Computed values

At the r2SCAN level, TiIrGe in P-62c shows an electron occupation of the 3d subshell per titanium atom of 2.8, a mean energy of the filled titanium 3d states measured from the Fermi level of -2.36 eV, an electron occupation of the 5d subshell per iridium atom of 8.0, a mean energy of the filled iridium 5d states measured from the Fermi level of -3.53 eV, an electron occupation of the 4s subshell per germanium atom of 1.4 and a mean energy of the filled germanium 4s states measured from the Fermi level of -9.73 eV.
At the r²SCAN+rVV10 level, monoclinic Ba$_6$AsSe$_2$Cl$_3$ in C2/m shows an electron occupation of the 4p subshell per selenium atom of 5.4, a mean energy of the filled selenium 4p states measured from the Fermi level of -3.87 eV, an electron occupation of the 3p subshell per chlorine atom of 5.8 and a mean energy of the filled chlorine 3p states measured from the Fermi level of -6.66 eV.
According to r2SCAN, ThTiPt4Al2 in R-3m has an electron occupation of the 6d subshell per thorium atom of 2.7, a mean energy of the filled thorium 6d states measured from the Fermi level of -2.85 eV, an electron occupation of the 5f subshell per thorium atom of 0.5, a mean energy of the filled thorium 5f states measured from the Fermi level of -2.25 eV, an electron occupation of the 3d subshell per titanium atom of 2.8 and a mean energy of the filled titanium 3d states measured from the Fermi level of -3.44 eV.
At the r²SCAN+rVV10 level, orthorhombic AgCeKTe$_4$ in Pmmn shows an electron occupation of the 3p subshell per potassium atom of 6.0, a mean energy of the filled potassium 3p states measured from the Fermi level of -14.13 eV, an electron occupation of the 4d subshell per silver atom of 9.9, a mean energy of the filled silver 4d states measured from the Fermi level of -3.93 eV, an electron occupation of the 5d subshell per cerium atom of 2.0 and an electron occupation of the 4f subshell per cerium atom of 1.2.
At the r2SCAN level, monoclinic Ga$_2$AgSc$_2$ in C2/m shows an electron occupation of the 3d subshell per scandium atom of 1.7, a mean energy of the filled scandium 3d states measured from the Fermi level of -1.55 eV, an electron occupation of the 4d subshell per silver atom of 9.7, a mean energy of the filled silver 4d states measured from the Fermi level of -5.50 eV, an electron occupation of the 4s subshell per gallium atom of 1.2 and a mean energy of the filled gallium 4s states measured from the Fermi level of -6.57 eV.
At the r2SCAN level, tetragonal Bi$_2$CmO$_4$I in P4/mmm shows an electron occupation of the 6s subshell per bismuth atom of 1.7, an occupied Bi 6s band center relative to the valence band maximum of -9.34 eV, an electron occupation of the 6p subshell per bismuth atom of 1.5, an occupied Bi 6p band center relative to the valence band maximum of -4.28 eV, a Cm 6d electron count per atom (filled states) of 1.1 and an ε_6d − E$_{VBM}$ (Cm, occupied states) of -3.88 eV.
At the r2SCAN level, orthorhombic In$_2$Ba$_7$P$_2$ in Cmmm shows an electron occupation of the 3p subshell per phosphorus atom of 5.0 and a mean energy of the filled phosphorus 3p states measured from the Fermi level of -2.24 eV.
At the r2SCAN level, rhombohedral SnTl$_3$Rb$_3$O$_8$ in R-3m shows an electron occupation of the 5s subshell per tin atom of 0.7, an occupied Sn 5s band center relative to the valence band maximum of -5.63 eV, an electron occupation of the 5p subshell per tin atom of 0.9, an occupied Sn 5p band center relative to the valence band maximum of -3.00 eV, an electron occupation of the 2p subshell per oxygen atom of 5.0 and an occupied O 2p band center relative to the valence band maximum of -1.69 eV.
According to r2SCAN, Ti2Ni-type PtHf$_2$ has an electron occupation of the 5d subshell per hafnium atom of 3.0, an occupied Hf 5d band center relative to the valence band maximum of -2.50 eV, an electron occupation of the 5d subshell per platinum atom of 8.7 and an occupied Pt 5d band center relative to the valence band maximum of -4.42 eV.
According to r2SCAN, orthorhombic SnGa$_3$Zn$_2$ in Cmcm has an electron occupation of the 3d subshell per zinc atom of 9.9, a mean energy of the filled zinc 3d states measured from the Fermi level of -7.93 eV, an electron occupation of the 4s subshell per gallium atom of 1.4, a mean energy of the filled gallium 4s states measured from the Fermi level of -5.76 eV, an electron occupation of the 4p subshell per gallium atom of 2.2 and a mean energy of the filled gallium 4p states measured from the Fermi level of -4.12 eV.
At the r2SCAN level, Hf2ON2 in P1 shows an electron occupation of the 5d subshell per hafnium atom of 1.9, an occupied Hf 5d band center relative to the valence band maximum of -3.61 eV, an electron occupation of the 2p subshell per oxygen atom of 4.9, an occupied O 2p band center relative to the valence band maximum of -4.06 eV, an electron occupation of the 2p subshell per nitrogen atom of 4.2 and an occupied N 2p band center relative to the valence band maximum of -2.50 eV.
At the r2SCAN level, orthorhombic Co$_2$NbY$_2$ in Immm shows an electron occupation of the 4d subshell per yttrium atom of 2.1, a mean energy of the filled yttrium 4d states measured from the Fermi level of -1.90 eV, an electron occupation of the 4d subshell per niobium atom of 4.5, a mean energy of the filled niobium 4d states measured from the Fermi level of -1.90 eV, an electron occupation of the 3d subshell per cobalt atom of 7.9 and a mean energy of the filled cobalt 3d states measured from the Fermi level of -2.04 eV.
According to r²SCAN+U, triclinic NbFeF$_6$ in P-1 has an electron occupation of the 3d subshell per iron atom of 6.1, an occupied Fe 3d band center relative to the valence band maximum of -4.61 eV, an electron occupation of the 4d subshell per niobium atom of 2.5, an occupied Nb 4d band center relative to the valence band maximum of -5.66 eV, an electron occupation of the 2p subshell per fluorine atom of 5.6 and an occupied F 2p band center relative to the valence band maximum of -6.82 eV.
At the r²SCAN+rVV10 level, rhombohedral Li$_2$SeCl$_6$ in R-3 shows an electron occupation of the 4p subshell per selenium atom of 3.0, an electron occupation of the 3p subshell per chlorine atom of 5.4 and an occupied Cl 3p band center relative to the valence band maximum of -1.58 eV.
According to r2SCAN, monoclinic CuSi$_2$P$_3$ in Cc has an electron occupation of the 3d subshell per copper atom of 9.7, an occupied Cu 3d band center relative to the valence band maximum of -3.08 eV, an electron occupation of the 3p subshell per silicon atom of 2.4, an electron occupation of the 3p subshell per phosphorus atom of 3.8 and an occupied P 3p band center relative to the valence band maximum of -4.34 eV.
At the r2SCAN level, rhombohedral Al$_3$Pu in R-3m shows an electron occupation of the 6d subshell per plutonium atom of 3.2, a mean energy of the filled plutonium 6d states measured from the Fermi level of -2.57 eV, an electron occupation of the 5f subshell per plutonium atom of 5.3, a mean energy of the filled plutonium 5f states measured from the Fermi level of -0.95 eV, an electron occupation of the 3p subshell per aluminum atom of 1.8 and a mean energy of the filled aluminum 3p states measured from the Fermi level of -2.84 eV.
At the r²SCAN+rVV10 level, cubic SnK$_2$Br$_6$ shows an electron occupation of the 3p subshell per potassium atom of 6.0, an occupied K 3p band center relative to the valence band maximum of -12.45 eV, an electron occupation of the 5s subshell per tin atom of 1.2, an occupied Sn 5s band center relative to the valence band maximum of -7.53 eV, an electron occupation of the 5p subshell per tin atom of 1.9 and an electron occupation of the 4p subshell per bromine atom of 5.4.
According to r2SCAN, Na2TlSbF6 in R3 has an electron occupation of the 6s subshell per thallium atom of 1.9, an occupied Tl 6s band center relative to the valence band maximum of -2.25 eV, an electron occupation of the 6p subshell per thallium atom of 0.4, an occupied Tl 6p band center relative to the valence band maximum of -2.98 eV, an electron occupation of the 5s subshell per antimony atom of 1.6 and an occupied Sb 5s band center relative to the valence band maximum of -5.51 eV.
At the r2SCAN level, tetragonal Zn$_5$Ag$_4$Pt in P4/mmm shows an electron occupation of the 5d subshell per platinum atom of 9.3, a mean energy of the filled platinum 5d states measured from the Fermi level of -3.76 eV, an electron occupation of the 4d subshell per silver atom of 9.9, a mean energy of the filled silver 4d states measured from the Fermi level of -5.45 eV, an electron occupation of the 3d subshell per zinc atom of 10 and a mean energy of the filled zinc 3d states measured from the Fermi level of -7.84 eV.
According to r²SCAN+rVV10, monoclinic BiInBa$_2$Sb in P2$_1$/m has an electron occupation of the 5p subshell per barium atom of 6.0, a mean energy of the filled barium 5p states measured from the Fermi level of -14.52 eV, an electron occupation of the 5s subshell per indium atom of 1.4, a mean energy of the filled indium 5s states measured from the Fermi level of -5.61 eV, an electron occupation of the 5p subshell per indium atom of 2.0 and an electron occupation of the 6s subshell per bismuth atom of 1.8.
At the r²SCAN+rVV10 level, tetragonal BiCa$_8$Sb$_5$ in I-4 shows an electron occupation of the 6s subshell per bismuth atom of 1.8, a mean energy of the filled bismuth 6s states measured from the Fermi level of -10.06 eV, an electron occupation of the 6p subshell per bismuth atom of 4.7, a mean energy of the filled bismuth 6p states measured from the Fermi level of -1.30 eV, an electron occupation of the 5s subshell per antimony atom of 1.8 and a mean energy of the filled antimony 5s states measured from the Fermi level of -8.28 eV.
At the r2SCAN level, monoclinic Ga$_2$Au$_3$Y$_2$ in C2/m shows an electron occupation of the 4p subshell per gallium atom of 2.5 and a mean energy of the filled gallium 4p states measured from the Fermi level of -2.99 eV.
At the r2SCAN level, orthorhombic RhNi$_2$S$_4$ in Imma shows an electron occupation of the 3d subshell per nickel atom of 8.6, a mean energy of the filled nickel 3d states measured from the Fermi level of -2.46 eV, an electron occupation of the 4d subshell per rhodium atom of 7.8, a mean energy of the filled rhodium 4d states measured from the Fermi level of -3.10 eV, an electron occupation of the 3p subshell per sulfur atom of 4.5 and a mean energy of the filled sulfur 3p states measured from the Fermi level of -4.34 eV.
According to r2SCAN, tetragonal Fe$_3$CrTi$_4$ in P4/mmm has an electron occupation of the 3d subshell per titanium atom of 2.9, a mean energy of the filled titanium 3d states measured from the Fermi level of -2.07 eV, an electron occupation of the 3d subshell per chromium atom of 5.2, a mean energy of the filled chromium 3d states measured from the Fermi level of -1.60 eV, an electron occupation of the 3d subshell per iron atom of 7.0 and a mean energy of the filled iron 3d states measured from the Fermi level of -1.86 eV.
At the r²SCAN+rVV10 level, monoclinic AlInTe$_3$ in P2$_1$/c shows an electron occupation of the 5p subshell per tellurium atom of 4.3 and an occupied Te 5p band center relative to the valence band maximum of -2.17 eV.
At the r2SCAN level, cubic YbB$_6$ in Pm-3m shows an electron occupation of the 5d subshell per ytterbium atom of 1.2, a mean energy of the filled ytterbium 5d states measured from the Fermi level of -5.89 eV, an electron occupation of the 4f subshell per ytterbium atom of 13.8, a mean energy of the filled ytterbium 4f states measured from the Fermi level of -0.26 eV, an electron occupation of the 2p subshell per boron atom of 2.5 and a mean energy of the filled boron 2p states measured from the Fermi level of -5.23 eV.
At the r2SCAN level, tetragonal UNa$_4$O$_5$ in I4/m shows an electron occupation of the 6d subshell per uranium atom of 1.8, an occupied U 6d band center relative to the valence band maximum of -2.90 eV, an electron occupation of the 5f subshell per uranium atom of 2.5, an occupied U 5f band center relative to the valence band maximum of -1.57 eV, an electron occupation of the 2p subshell per oxygen atom of 4.8 and an occupied O 2p band center relative to the valence band maximum of -1.74 eV.
According to r2SCAN, orthorhombic Sn$_4$PtRhBa$_2$ in Amm2 has an electron occupation of the 5p subshell per barium atom of 6.0, a mean energy of the filled barium 5p states measured from the Fermi level of -13.97 eV, an electron occupation of the 4d subshell per rhodium atom of 8.6, a mean energy of the filled rhodium 4d states measured from the Fermi level of -2.23 eV, an electron occupation of the 5d subshell per platinum atom of 9.1 and a mean energy of the filled platinum 5d states measured from the Fermi level of -3.45 eV.
At the r²SCAN+rVV10 level, triclinic C$_{14}$H$_{14}$IN$_3$O$_3$S in P-1 shows an electron occupation of the 2p subshell per nitrogen atom of 3.3, an occupied N 2p band center relative to the valence band maximum of -4.69 eV, an electron occupation of the 3p subshell per sulfur atom of 1.5, an occupied S 3p band center relative to the valence band maximum of -7.67 eV, an electron occupation of the 5p subshell per iodine atom of 4.6 and an occupied I 5p band center relative to the valence band maximum of -1.84 eV.
According to r2SCAN, tetragonal Ga$_4$InCu$_3$La$_2$ in P-4m2 has an electron occupation of the 5d subshell per lanthanum atom of 2.2, a mean energy of the filled lanthanum 5d states measured from the Fermi level of -2.23 eV, an electron occupation of the 4f subshell per lanthanum atom of 0.1, a mean energy of the filled lanthanum 4f states measured from the Fermi level of -1.65 eV, an electron occupation of the 3d subshell per copper atom of 9.7 and a mean energy of the filled copper 3d states measured from the Fermi level of -3.18 eV.
At the r2SCAN level, La6CoIr2Pd in R3 shows an electron occupation of the 5d subshell per iridium atom of 8.0, a mean energy of the filled iridium 5d states measured from the Fermi level of -2.77 eV, an electron occupation of the 4d subshell per palladium atom of 9.2 and a mean energy of the filled palladium 4d states measured from the Fermi level of -3.57 eV.
At the r2SCAN level, rhombohedral Zr$_3$Sc$_5$N$_8$ in R-3m shows an electron occupation of the 3d subshell per scandium atom of 1.5, a mean energy of the filled scandium 3d states measured from the Fermi level of -4.02 eV, an electron occupation of the 4d subshell per zirconium atom of 2.3, a mean energy of the filled zirconium 4d states measured from the Fermi level of -4.47 eV, an electron occupation of the 2p subshell per nitrogen atom of 4.2 and a mean energy of the filled nitrogen 2p states measured from the Fermi level of -4.51 eV.